4H-SiC, C-site O adjacent to Si-site Ti, lowest-energy configuration for each charge state
functional: DD-r2SCAN
remark: not checked against measurements
defect relaxation volume in charge state +1 at EF = E_VBM: 3.9 Å3
Ω_rel for q = +1 with EF at the conduction-band minimum: 4.3 Å3
strain derivative of the defect formation energy, dE_f/dε, for biaxial tension in the (001) plane, q = +1, EF at the VBM: -217 meV/%
dE_f/dε for uniaxial stress ∥ [100] (ε > 0 in tension, q = +1, EF = E_VBM, min. over orientations): -100 meV/%
formation energy change per unit tensile strain under [100] uniaxial stress, highest value over orientations, q = +1, EF at the valence band maximum: -60 meV/%

reaction Hf(MeCp)N* → HfN* + (MeCp)* on Hf/N-terminated HfN(100)
functional: optB88-vdW//rev-vdW-DF2
remark: this method puts whole depositions too far uphill
reaction energy E_rxn, non-interacting separate adsorbates: 0.53 eV

HfCp(NMe2)3 adsorbed on bare wurtzite ZnO(10-10), coverage 0.54 per nm², intact
functional: r2SCAN+rVV10
remark: partly dissociated, with a bond stretched by over 18%
shortest Hf-O bond length between adsorbate and surface: 2.12 Å
shortest N-Zn bond length between adsorbate and surface: 1.98 Å
largest change in Hf-N bond length on adsorption: 0.393 Å
largest change in Hf-C bond length on adsorption: -0.068 Å
largest change in C-N bond length on adsorption: 0.033 Å

a single Ir adatom on monolayer 1T-SnS2
functional: rev-vdW-DF2
remark: the same calculation in r2SCAN+rVV10 missed its lab check on metal adatoms
ΔE_ads from the free atom (negative = exothermic): -6.170 eV